* double perovskite Ba<sub>2</sub>ScSbO<sub>6</sub>: r2SCAN+rVV10 mass per unit volume 6.49 g/cm3, ΔE vs. competing phases -150 meV/atom, cohesive energy E<sub>c</sub> 5.90 eV/atom; vs measured: Ba2ScSbO6 (tetragonal): density = 6.54 g/cm³
* CaSO4 (Pnma): r²SCAN mass per unit volume 2.70 g/cm3, ΔE vs. competing phases 43 meV/atom, cohesive energy E<sub>c</sub> 5.08 eV/atom; vs measured: CaSO4 (CaSO4 II (anhydrite), Cmcm): density = 2.96 g/cm³; CaSO4 (Cmcm): cohesive energy = 2887.8 kJ/mol (298 K, standard enthalpy of atomisation)
* NaCl-type protactinium carbide: r²SCAN mass per unit volume 12.27 g/cm3, ΔE vs. competing phases -52 meV/atom, cohesive energy E<sub>c</sub> 7.57 eV/atom, Fermi-level density of states 0.77 per eV per atom
* fluorite-type PtIn<sub>2</sub>: r²SCAN mass per unit volume 10.74 g/cm3, ΔE vs. competing phases -51 meV/atom, cohesive energy E<sub>c</sub> 4.09 eV/atom, Fermi-level density of states 0.37 per eV per atom; vs measured: density = 10.94 g/cm³ (damiaoite)
* monoclinic GaHf<sub>6</sub>N<sub>3</sub> (P2<sub>1</sub>/m, No. 11): r²SCAN mass per unit volume 12.85 g/cm3, ΔE vs. competing phases 104 meV/atom, cohesive energy E<sub>c</sub> 6.80 eV/atom, Fermi-level density of states 0.44 per eV per atom
* rhombohedral Sn<sub>2</sub>Te<sub>3</sub> (R-3m, No. 166): optB86b-vdW mass per unit volume 6.53 g/cm3, ΔE vs. competing phases 30 meV/atom, Fermi-level density of states 0.49 per eV per atom
* rhombohedral GdCuO<sub>3</sub> (R-3c, No. 167): r2SCAN+U mass per unit volume 8.21 g/cm3, ΔE vs. competing phases 85 meV/atom
* trigonal Ba<sub>5</sub>V<sub>5</sub>O<sub>14</sub> (P-3m1, No. 164): r²SCAN mass per unit volume 5.57 g/cm3, ΔE vs. competing phases -2 meV/atom, cohesive energy E<sub>c</sub> 6.03 eV/atom